1. tantalum heminitride (space group P$\bar{3}$1m), diffusion of interstitial C, C substituting for N and displacing it when at rest, top saddle along the 3D diffusion path, C bonded to 4 Ta, host N shifted off ideal lattice positions: r2SCAN shortest C-Ta distance 1.94 Å, distance of C from the nearest ideal Ta site (an occupied one) 1.52 Å, distance of C from the nearest vacated N site 1.7 Å, length of C's hop 1.73 Å